DFT results

crystal  system  method  remark  result
gaseous GaH2  name: gallium dihydride  binary-encounter-Bethe (BEB) theory on Hartree-Fock orbitals with an ωB97M-V threshold  not checked against measurements  electron-impact total ionization cross section (TICS) at 50 eV 4.34 Å²; electron-impact total ionization cross section (TICS) at 70 eV 4.36 Å²; electron-impact total ionization cross section (TICS) at 100 eV 4.10 Å²; electron-impact total ionization cross section (TICS) at 200 eV 3.22 Å²; electron-impact total ionization cross section (TICS) at 500 eV 2.01 Å²; electron-impact total ionization cross section (TICS) at 1000 eV 1.29 Å²
Al at the fcc Cu Σ13 (510)[001] symmetric tilt boundary  one solute per 0.98 nm² of boundary area  RPBE  only its sign in r2SCAN was checked against measurements  Rice-Wang change in work of separation per solute atom, solute left in its as-cleaved position (negative if embrittling) 0.17 eV
B19 IrW  (111) surface orientation, [1-10] transport direction, no grain boundaries, purely diffuse surface scattering  r²SCAN + a Boltzmann size-effect model  not checked against measurements; its bulk resistivity comes from a calculation that missed its lab check  line resistivity at 295 K (5 nm CD, aspect ratio 1) 26.2 μΩ-cm; line resistivity at 295 K (10 nm CD, aspect ratio 1) 19.0 μΩ-cm; line resistivity at 295 K (20 nm CD, aspect ratio 1) 15.3 μΩ-cm
gas-phase reaction VMe4 + NH3 → VMe3(NH2) + CH4  -  PBE0-D3(BJ)  not checked against measurements; the barrier from the reactants' complex may be much higher  H_TS − ΣH(separated reactants) at 298 K, one step 59.9 kJ/mol; entropic term ΔS‡ of the one-step barrier at 298 K and 1 bar, measured from separated reactants -154 J/(mol K)